| Compound | Space group | Functional | MLIP-predicted c-axis CTE at 300 K [×10⁻⁶ K⁻¹] |
|---|---|---|---|
| hexagonal Mg₃BN₃ | P6₃/m, No. 176 | a learned potential, quasi-harmonic to first order, on a structure that the potential relaxed and DFT didn't | 6.4 |
| tetragonal La₂SmNb₃O₁₂ | I4₁/amd, No. 141 | a learned potential, quasi-harmonic to first order, on a structure that the potential relaxed and DFT didn't | 8.8 |
| orthorhombic CeTcFeB₆ | Imm2, No. 44 | PET-OMat, quasi-harmonic to first order, on a structure that the potential relaxed and DFT didn't | 5.3 |
| tetragonal Fe₂VSb₃O₁₂ | I4₁md, No. 109 | a learned potential, quasi-harmonic to first order, on a structure that the potential relaxed and DFT didn't | 3.9 |